First-principles data

alpha-ZrNCl (Pmmn), nanosheet, 3-layer by HSE06+D3(BJ) → mean electron mass 0.35 m_e